uptake of one C7H6O3 molecule by [WO2(OH)2(H2O)2](aq) to produce [WO(C7H4O3)(OH)2(H2O)](aq) with loss of 2 H2O, ligand, in any protonation state: salicylate | DLPNO-CCSD(T)/CBS//B3LYP-D4 plus ωB97M-V/SMD solvation with no outer waters (remark: not checked against measurements, and ωB97M-V/SMD's mean absolute error on binding constants is 9.3 log units) | log10 of the equilibrium constant at 25 °C: -0.8
uptake of one C2H2O4 molecule by [Ru(OH)4(H2O)2](aq) to produce [RuO(C2O4)(H2O)3](aq) with loss of 2 H2O, ligand, in any protonation state: oxalate | LC-ωPBE-D3(BJ)/SMD//B3LYP-D4 with no outer waters (remark: not checked against measurements, and ωB97M-V/SMD's mean absolute error on binding constants is 9.3 log units) | log10 of the equilibrium constant at 25 °C: 15.2
aqueous-phase ligand substitution step [Ge(C2H4NO2)(OH)5]²⁻ + C2H5NO2 ⇄ [Ge(C2H4NO2)2(OH)4]²⁻ + H2O, ligand, in any protonation state: glycinate | ωB97M-V/SMD//B3LYP-D4 with 12 explicit outer waters (remark: not checked against measurements, and ωB97M-V/SMD's mean absolute error on binding constants is 2.5 log units) | log10 of the equilibrium constant at 25 °C: -2.0 | standard Gibbs energy of reaction at 25 °C: 11.7 kJ/mol
the aqueous equilibrium [TaF(OH)5]⁻ + HF ⇌ [TaOF2(OH)2(H2O)]⁻ + H2O | ωB97M-V/C-PCM//B3LYP-D4 with no outer waters (remark: not checked against measurements, and ωB97M-V/SMD's mean absolute error on binding constants is 9.3 log units) | log10 of the equilibrium constant at 25 °C: 9.1
reaction [Ti(H3SiO4)(OH)5]²⁻ + H4SiO4 ⇌ [TiO(H3SiO4)2(OH)2]²⁻ + 2 H2O in aqueous solution, ligand, in any protonation state: silicate | r²SCAN-D4/SMD//B3LYP-D4 with no outer waters (remark: not checked against measurements, and ωB97M-V/SMD's mean absolute error on binding constants is 9.3 log units) | log10 of the equilibrium constant at 25 °C: 7.8
solution-phase reaction [TaO(OH)4(H2O)]⁻ + C2H5NO2 ⇌ [TaO(C2H4NO2)(OH)3]⁻ + 2 H2O in water, ligand, in any protonation state: acetohydroxamate | r²SCAN-D4/SMD//B3LYP-D4 with no outer waters (remark: not checked against measurements, and ωB97M-V/SMD's mean absolute error on binding constants is 9.3 log units) | log10 of the equilibrium constant at 25 °C: 8.5
the aqueous equilibrium [Sn(H3SiO4)(OH)3(H2O)2] + H4SiO4 ⇌ [Sn(H3SiO4)2(OH)2(H2O)2] + H2O, ligand, in any protonation state: silicate | r²SCAN-D4/SMD//B3LYP-D4 with 12 explicit outer waters (remark: not checked against measurements, and ωB97M-V/SMD's mean absolute error on binding constants is 2.5 log units) | log10 of the equilibrium constant at 25 °C: 1.8
aqueous-phase association [ReO3(OH)(H2O)] + C2H2O4 ⇌ [ReO3(C2HO4)(H2O)2], ligand, in any protonation state: oxalate | PBE0-D3(BJ)/SMD//B3LYP-D4 with no outer waters (remark: not checked against measurements, and ωB97M-V/SMD's mean absolute error on binding constants is 9.3 log units) | log10 of the equilibrium constant at 25 °C: -3.6
the aqueous equilibrium [MoO(OH)3(H2O)] + C2H8O7P2 ⇌ [MoO(C2H6O7P2)(OH)(H2O)2] + H2O, ligand, in any protonation state: 1-hydroxyethane-1,1-diphosphonate | PBE0-D3(BJ)/SMD//B3LYP-D4 with no outer waters (remark: not checked against measurements, and ωB97M-V/SMD's mean absolute error on binding constants is 9.3 log units) | log10 of the equilibrium constant at 25 °C: 8.5
complexation of aqueous [Zr(OH)4(H2O)2] by C6H6O to form [Zr(C6H5O)(OH)3(H2O)2] with loss of H2O, ligand, in any protonation state: phenolate | LC-ωPBE-D3(BJ)/SMD//B3LYP-D4 with no outer waters (remark: not checked against measurements, and ωB97M-V/SMD's mean absolute error on binding constants is 9.3 log units) | log10 of the equilibrium constant at 25 °C: 2.4
the aqueous equilibrium [Hf(OH)4(H2O)2] + C5H2F6O2 ⇌ [Hf(C5HF6O2)(OH)3(H2O)] + 2 H2O, ligand, in any protonation state: hexafluoroacetylacetonate | PBE0-D3(BJ)/SMD//B3LYP-D4 with 12 explicit outer waters (remark: not checked against measurements, and ωB97M-V/SMD's mean absolute error on binding constants is 2.5 log units) | log10 of the equilibrium constant at 25 °C: 11.7